First-principles data

tetragonal Sn2Hf4SiGeO16 in P-4m2, -1.6% uniaxial strain along [110] | r2SCAN meta-GGA | unit cell dimension a 6.673 Å | lattice parameter c 6.471 Å | density ρ 7.542 g/cc | average distance from each atom to its closest neighbor 1.856 Å | shortest center-to-vertex distance in the Ge coordination polyhedron 1.756 Å | maximum distance from Ge to its first-shell neighbors 1.756 Å
Na3BiCr2O6 in C2/m | PBE+U | unit cell dimension a 5.567 Å | lattice parameter b 9.657 Å | lattice parameter c 5.829 Å | ∠(a, c) of the conventional cell 108.7 deg